Simulation summary

Task: estimate the r²SCAN result for a neutral Sn vacancy defect (Vac_Sn) in Cu3 Sn1 in #139 (periodic cell with 32 atoms).
Answer: average outward displacement of the defect's nearest neighbors -0.104 angstrom and largest host-atom relaxation distance 0.151 angstrom

Task: estimate the r²SCAN result for a neutral In vacancy defect (Vac_In) (site 1 of 2) in Al2 Ga1 In3 Sb6 in #3 (periodic cell with 24 atoms).
Answer: average outward displacement of the defect's nearest neighbors -0.247 angstrom and largest host-atom relaxation distance 0.366 angstrom

Q: What does r²SCAN give for a neutral Ge-on-Au antisite (next to 6 Sb) in Au4GeSb3 in Pm-3m (32-atom cell) (remark: doubtful: the k-mesh, or the interpolation on it, may be too coarse)?
A: The average outward displacement of the defect's nearest neighbors is 0.026 angstrom and the largest host-atom relaxation distance is 0.026 angstrom.

Q: What does r²SCAN give for a neutral C vacancy defect (Vac_C) (next to 2 Ta and 4 Ti) in C4 Ta3 Ti5 in #160 (periodic cell with 24 atoms)?
A: The average outward displacement of the defect's nearest neighbors is 0.028 angstrom and the largest host-atom relaxation distance is 0.075 angstrom.

Task: estimate the r²SCAN result for a neutral Ir vacancy defect (Vac_Ir) in Ir1 O5 W1 in #38 (periodic cell with 28 atoms).
Answer: average outward displacement of the defect's nearest neighbors 0.102 angstrom and largest host-atom relaxation distance 0.222 angstrom

Task: estimate the r2SCAN+D3(BJ) result for a neutral Al-on-Sc antisite in ScAlCl6 in R3 (32-atom cell).
Answer: average outward displacement of the defect's nearest neighbors -0.152 angstrom and largest host-atom relaxation distance 0.170 angstrom

Q: What does r2SCAN+D3(BJ) give for a neutral S-on-Se antisite (S_Se) (next to 3 W) in S2 Se2 Ta1 W1 in #156 (periodic cell with 24 atoms)?
A: The average outward displacement of the defect's nearest neighbors is -0.024 angstrom and the largest host-atom relaxation distance is 0.025 angstrom.

Task: estimate the r²SCAN result for a neutral Ga-on-Rh antisite (6-fold site) in Rh5GaS8 in F222 (28-atom cell).
Answer: average outward displacement of the defect's nearest neighbors 0.067 angstrom and largest host-atom relaxation distance 0.121 angstrom

Q: What does r²SCAN give for a neutral Zr-on-Ir antisite (Zr_Ir) in Ir1 Pt1 Si2 Zr2 in #31 (periodic cell with 24 atoms) (remark: doubtful: the result may have an error that comes from the set-up or the analysis)?
A: The average outward displacement of the defect's nearest neighbors is 0.133 angstrom.

Task: estimate the r²SCAN result for a neutral Y vacancy (site 2 of 2) in Y6Sb5Se in C2/m (36-atom cell).
Answer: average outward displacement of the defect's nearest neighbors 0.007 angstrom and largest host-atom relaxation distance 0.148 angstrom

Task: estimate the r2SCAN+D3(BJ) result for a neutral Mo vacancy defect (Vac_Mo) (site 1 of 2) in ordered TaMoS3.5Te0.5 in #156 (periodic cell with 36 atoms).
Answer: average outward displacement of the defect's nearest neighbors 0.043 angstrom and largest host-atom relaxation distance 0.327 angstrom

Q: What does r²SCAN give for a neutral Ga-on-Rh antisite in LaRhGa3 in I4mm (25-atom cell)?
A: The average outward displacement of the defect's nearest neighbors is 0.068 angstrom and the largest host-atom relaxation distance is 0.152 angstrom.

Q: What does r²SCAN give for a neutral Ti vacancy defect (Vac_Ti) in Ni4 Pd1 Ti1 in #216 (periodic cell with 24 atoms)?
A: The average outward displacement of the defect's nearest neighbors is 0.008 angstrom and the largest host-atom relaxation distance is 0.019 angstrom.

Q: What does r²SCAN give for a neutral Mo vacancy defect (Vac_Mo) (next to 11 Al and 1 Ti) in Al8 Mo2 Ti1 in #8 (periodic cell with 33 atoms)?
A: The average outward displacement of the defect's nearest neighbors is 0.007 angstrom and the largest host-atom relaxation distance is 0.178 angstrom.

Task: estimate the GGA-PBEsol result for a neutral Li vacancy defect (Vac_Li) in ordered K0.5Li0.5Br in #63 (periodic cell with 32 atoms).
Answer: average outward displacement of the defect's nearest neighbors 0.054 angstrom and largest host-atom relaxation distance 0.284 angstrom

Task: estimate the GGA-PBEsol result for a neutral Te-on-Cu antisite (Te_Cu) (site 1 of 3) in Cu6 Ta1 Te8 V1 in #115 (periodic cell with 32 atoms).
Answer: average outward displacement of the defect's nearest neighbors 0.438 angstrom and largest host-atom relaxation distance 0.464 angstrom

Task: estimate the r2SCAN+rVV10 result for a neutral H vacancy defect (Vac_H) (site 2 of 4) in F1 H4 Mn1 O5 P1 in #2 (periodic cell with 24 atoms).
Answer: average outward displacement of the defect's nearest neighbors 0.036 angstrom and largest host-atom relaxation distance 0.906 angstrom

Q: What does r²SCAN give for a neutral O vacancy defect (Vac_O) (5-fold site) in La1 Ni1 O3 in #74 (periodic cell with 40 atoms)?
A: The average outward displacement of the defect's nearest neighbors is 0.039 angstrom and the largest host-atom relaxation distance is 0.154 angstrom.

Q: What does r²SCAN give for a neutral As-on-P antisite (As_P) in ordered HfAs0.5P0.5 in #194 (periodic cell with 32 atoms)?
A: The average outward displacement of the defect's nearest neighbors is 0.071 angstrom and the largest host-atom relaxation distance is 0.073 angstrom.

Task: estimate the r²SCAN result for a neutral Mg-on-Ir antisite in Mg3ZrIr4 in P4/mmm (32-atom cell) (remark: doubtful: the result may have an error that comes from the set-up or the analysis).
Answer: average outward displacement of the defect's nearest neighbors 0.027 angstrom

Q: What does r²SCAN give for a neutral Ba vacancy defect (Vac_Ba) in Ba3 Na1 O6 Sb1 in #167 (periodic cell with 44 atoms)?
A: The average outward displacement of the defect's nearest neighbors is 0.138 angstrom and the largest host-atom relaxation distance is 0.209 angstrom.

Task: estimate the GGA-PBEsol result for a neutral Pt vacancy defect (Vac_Pt) in Pd3 Pt1 Sb1 in #12 (periodic cell with 30 atoms).
Answer: average outward displacement of the defect's nearest neighbors -0.039 angstrom and largest host-atom relaxation distance 0.107 angstrom

Task: estimate the r²SCAN result for a neutral Zr vacancy defect (Vac_Zr) in Ga8 Ru1 Zr2 in #123 (periodic cell with 44 atoms).
Answer: average outward displacement of the defect's nearest neighbors -0.117 angstrom and largest host-atom relaxation distance 0.136 angstrom

Task: estimate the r²SCAN result for a neutral Te vacancy defect (Vac_Te) (site 3 of 4) in ordered Hg0.25Zn0.75Te in #6 (periodic cell with 32 atoms).
Answer: average outward displacement of the defect's nearest neighbors -0.367 angstrom and largest host-atom relaxation distance 2.780 angstrom